When L12 CuAu3 (+2% biaxial strain in (110), no Poisson relaxation) is calculated with PBEsol, the ΔE vs. the undeformed cell is 12.73 meV per atom and the average in-plane stress (tensile positive) is 6.346 GPa. We ran PBEsol+D4 on CaK2H3F (Immm) and found that its min. optical phonon freq. at Γ (imag. as negative) is 69.83 cm-1, its mean clamped-ion dielectric constant is 2.779 and its isotropically averaged refractive index n(λ → ∞) is 1.667. When V5Cu (Cmmm) is calculated with rev-vdW-DF2, the DOS near EF (about ±0.2 eV) is 1.067 states/eV per atom. We ran r2SCAN on Ba2Zn4AlGaPb2 (Amm2) and found that its calculated density is 7.014 g cm⁻³, its nearest-neighbor distance averaged over all atoms is 2.835 angstrom, its unit-cell parameter a is 6.589 angstrom, its unit cell dimension b is 6.631 angstrom, its unit-cell parameter c is 11.35 angstrom and its average of the 5 shortest interatomic distances from the Pb site is 2.850 angstrom. We ran rVV10 on PdPtSe4 (P2_1/c) and found that its min. optical phonon freq. at Γ (imag. as negative) is 15.30 cm-1. When CoPdCu2N (P4/mmm) (-4.5% biaxial strain in the (001) plane, other dimensions held) is calculated with PBEsol, the spin polarization P close to the Fermi level is -52.66 %, the largest single-site spin moment (m_max) is 1.118 μB and the average in-plane stress (tensile positive) is -26.33 GPa. We ran PET-MAD-S 1.6+D3(BJ) (machine-learned potential) on Li5PS (P4/mmm) and found that its min. optical phonon freq. at Γ (imag. as negative) is 169.7 cm-1. When Heusler ZrPd2Al (Fm-3m) (+3% biaxial strain in the (001) plane) is calculated with r2SCAN, the volume per atom is 16.8 Å3/atom. We ran HSE06 on Cu2HfAs2 (P-3m1) and found that its DOS near EF (about ±0.2 eV) is 0.097 states/eV per atom, its Voigt–Reuss–Hill shear modulus is 53.83 GPa, its E_VRH is 139.4 GPa, its C11 is 198.1 GPa, its C12 is 77.16 GPa and its C13 is 71.95 GPa. When AlGaTe3 (R3c) is calculated with r2SCAN, the B0 is 56 GPa. We ran WC on LiNa5Cl3Br3 (P1) (remark: doubtful: it includes the strain energy of another functional's geometry) and found that its energy of mixing ΔE_mix (reference states: Li2ClBr and Na2ClBr, both in space group P-4m2) is 3.116 meV per atom. When PtCu2Ga (P4/mmm) is calculated with r²SCAN-L, the volume per atom is 13.4 Å3/atom.